The recoil ejection of Br from the surface of initially bare Ge(100), with buckled dimers (p(2×2)), then modified (added Br: 3.1 per nm²) (kick along the outward normal to the Br atom, which has 1 Br-Ge bond to the surface and is outermost, 1.28 nm² cell at 0 K, one trajectory after a recoil of 3.893 eV) was studied in r2SCAN molecular dynamics, where its kinetic energy of the bromine atom's motion normal to the surface at 17.31 fs into the trajectory equals 3.18 eV, its kinetic energy of the bromine atom's motion normal to the surface at 38.36 fs into the trajectory equals 2.14 eV, its kinetic energy of the bromine atom's motion normal to the surface at 64.44 fs into the trajectory equals 1.30 eV, its kinetic energy of the bromine atom's motion normal to the surface at 97.89 fs into the trajectory equals 0.75 eV and its kinetic energy of the bromine atom's motion normal to the surface at 133.89 fs into the trajectory equals 0.53 eV.
Within r2SCAN molecular dynamics, the recoil ejection of Br from the surface of hydroxylated monoclinic HfO2(-111), with 2.3 terminal OH and 2.3 bridging OH per nm², then modified (OH replaced by Br: 3.1 per nm²) (kick along the outward normal to the Br atom, which has 2 Br-Hf bonds to the surface and lies 0.29 Å below the highest atom, 1.31 nm² cell at 0 K, one trajectory after a recoil of 6.028 eV) is found to have a kinetic energy of the bromine atom's motion normal to the surface at 14.8 fs into the trajectory of 5.32 eV, a kinetic energy of the bromine atom's motion normal to the surface at 28.3 fs into the trajectory of 4.37 eV, a kinetic energy of the bromine atom's motion normal to the surface at 44.8 fs into the trajectory of 3.45 eV, a kinetic energy of the bromine atom's motion normal to the surface at 62.8 fs into the trajectory of 2.74 eV, a kinetic energy of the bromine atom's motion normal to the surface at 83.8 fs into the trajectory of 2.18 eV and a kinetic energy of the bromine atom's motion normal to the surface at 106.3 fs into the trajectory of 1.79 eV.